Simulation summary

crystal	symmetry	system	functional	calculated band gap [eV]
C7Cl5N	Pc	-	HISS	4.39
RuCa2O4	Cmce	at 16 GPa	hybrid DFT (HSE06)	0.00
ordered K0.5Na0.5SrCl3	R3	-	hybrid DFT (HSE06)	6.67
YSc2GaN4	Pmmm	-	DFT (PBEsol)	0.45